Computed values

WPt2Ge3 in #26, neutral Ge self-interstitial, 24-atom supercell, elemental reference states
functional: SevenNet-0 (machine-learned potential)
E_form: 1.96 eV

Rb2KAt3 in P-3m1, neutral Rb vacancy, 24-atom cell, from the pure elements
functional: PBEsol
E_form: 4.00 eV

K3CuC4N4 in R3c, neutral Li interstitial, 24-atom cell, from the pure elements
functional: SevenNet-0 (machine-learned potential)
E_form: -0.73 eV

Y8P3S4 in #12, neutral interstitial H atom, 30-atom supercell, elemental reference states
functional: HSE06
remark: doubtful: it includes the strain energy of another functional's geometry
E_form: -0.38 eV

Sc3CoAg2 in #65, neutral vacancy on the Sc sublattice (14-fold site), 36-atom supercell, elemental reference states
functional: r2SCAN
E_form: 1.38 eV

In5GaP6 in #8, neutral vacancy on the P sublattice (site 4 of 6), 36-atom supercell, elemental reference states
functional: LDA
remark: doubtful: it includes the strain energy of another functional's geometry
E_form: 2.93 eV

SnGe4S2Te3 in Cm, neutral Te vacancy (site 2 of 3), 30-atom cell, from the pure elements
functional: r2SCAN
E_form: 1.13 eV

Y3AgIn5 in #157, neutral vacancy on the In sublattice (9-fold site), 27-atom supercell, elemental reference states
functional: HSE06
remark: doubtful: it includes the strain energy of another functional's geometry
E_form: 1.24 eV

LaIrSbO6 in #149, neutral interstitial F atom, 27-atom supercell, elemental reference states
functional: r2SCAN+D3(BJ)
E_form: -1.74 eV

BaScIrO6 in #149, neutral interstitial H atom, 27-atom supercell, elemental reference states
functional: MACE-MPA-0 (machine-learned potential)
E_form: -1.64 eV

ScRh3B4 in #176, neutral vacancy on the Rh sublattice, 32-atom supercell, elemental reference states
functional: mBEEF
remark: doubtful: it includes the strain energy of another functional's geometry
E_form: 3.53 eV

Ag2TeS in #36, neutral vacancy on the Ag sublattice (next to 3 Ag, 1 S and 2 Te), 32-atom supercell, elemental reference states
functional: HSE06
remark: doubtful: it includes the strain energy of another functional's geometry
E_form: 0.22 eV

Y6As2PTe3 in #2, neutral P antisite on the As site, 36-atom supercell, elemental reference states
functional: r2SCAN
E_form: -0.17 eV

BeZn5S3Se3 in #8, neutral Be self-interstitial, 36-atom supercell, elemental reference states
functional: r2SCAN
E_form: 3.26 eV

CsK3Au2Sb2 in #6, neutral Au antisite on the K site (site 3 of 3), 32-atom supercell, elemental reference states
functional: HSE06
remark: doubtful: it includes the strain energy of another functional's geometry
E_form: 0.56 eV

MoSi7C8 in #119, neutral vacancy on the C sublattice (next to 1 Mo and 3 Si), 32-atom supercell, elemental reference states
functional: PBEsol
E_form: 0.94 eV

Ba3Sr3As4P2 in P-62m, neutral As-on-P antisite, 36-atom cell, from the pure elements
functional: SCAN+rVV10
remark: doubtful: it includes the strain energy of another functional's geometry
E_form: -0.09 eV

Ti5FeN6 in #12, neutral vacancy on the N sublattice (site 2 of 2), 36-atom supercell, elemental reference states
functional: MACE-MPA-0 (machine-learned potential)
remark: not the ground state
E_form: 1.96 eV

MgZrPdZn in F-43m, neutral Zr-on-Mg antisite, 32-atom cell, from the pure elements
functional: r2SCAN+SOC
E_form: 0.61 eV

Ga4AlAs5 in I-4m2, neutral Ga-on-Al antisite, 50-atom cell, from the pure elements
functional: r2SCAN+D3(BJ)
remark: doubtful: it includes the strain energy of another functional's geometry
E_form: 0.31 eV

Sc5SiTe5 in #2, neutral vacancy on the Sc sublattice (site 2 of 3), 33-atom supercell, elemental reference states
functional: PBEsol
E_form: 3.38 eV

BaSrAl4O8 in #44, neutral vacancy on the O sublattice (site 2 of 3), 28-atom supercell, elemental reference states
functional: PBEsol
E_form: 5.91 eV

Hf2RuAl3 in #166, neutral interstitial C atom, 24-atom supercell, elemental reference states
functional: LDA
remark: doubtful: it includes the strain energy of another functional's geometry
E_form: 0.75 eV

Ti2NbCN2 in #139, neutral C self-interstitial, 30-atom supercell, elemental reference states
functional: r2SCAN+rVV10
E_form: 4.97 eV

Ca3LaNi8 in R3m, neutral Ca vacancy (next to 1 Ca, 3 La and 12 Ni), 36-atom cell, from the pure elements
functional: PBEsol
E_form: 0.63 eV

CaY6Se8 in Fm-3m, neutral B interstitial, 60-atom cell, from the pure elements
functional: PBEsol
remark: doubtful
E_form: 2.26 eV

HfZrNb2N4 in #187, neutral vacancy on the Hf sublattice, 32-atom supercell, elemental reference states
functional: SevenNet-0 (machine-learned potential)
E_form: 2.70 eV

CoPtZn2 in #123, neutral vacancy on the Co sublattice, 32-atom supercell, elemental reference states
functional: PBEsol
E_form: 0.37 eV

Hf2ZrRh in P4/mmm, neutral Hf-on-Rh antisite, 32-atom cell, from the pure elements
functional: PBEsol
E_form: 2.78 eV

CaAu4Al8Si in P4mm, neutral Au vacancy (site 3 of 4), 28-atom cell, from the pure elements
functional: PBEsol
E_form: 2.94 eV

TaNbWSi6 in #42, neutral Ta antisite on the Si site (next to 1 Nb, 5 Si, 1 Ta and 3 W), 27-atom supercell, elemental reference states
functional: PBEsol
E_form: 2.13 eV

Mg3RuZn8 in #156, neutral vacancy on the Zn sublattice (site 1 of 4), 36-atom supercell, elemental reference states
functional: AM05
remark: doubtful: it includes the strain energy of another functional's geometry
E_form: 0.93 eV